## otherwise H-saturated Si(001)(2×1) containing SB steps without rebonding, reaction GeH3* + H* → GeH2* + H2(g) (elimination from an adsorbed fragment; the group's H leaves with the other site's H) at two neighbouring atoms of a step's edge (Si-GeH3 and Si-H), 4.73 nm² supercell
transition-state theory on r2SCAN+rVV10 results
remark: not checked against measurements
log10(k/s⁻¹) at 400 °C: -2.0
log10(k/s⁻¹) at 600 °C: 1.9
log10(k/s⁻¹) at 800 °C: 4.4
log10(k/s⁻¹) at 1000 °C: 6.1

## hydroxylated α-cristobalite SiO2(101) with 4.9 single silanols per nm², reaction O-HfI3* + NH3 → O-HfI2(NH2)* + HI (co-reactant's ligand exchange; following O-H* + HfI4 → O-HfI3* + HI; the grafted Hf is bonded to one O and one OH of the surface), 1.63 nm² supercell
transition-state theory on RPBE//r2SCAN+rVV10 results
remark: r2SCAN+rVV10 missed its lab check on barriers; a lower path may exist; the products lie above the transition state
log10 k (s⁻¹) for barrier crossing from the adsorbed state, 400 °C: 1.6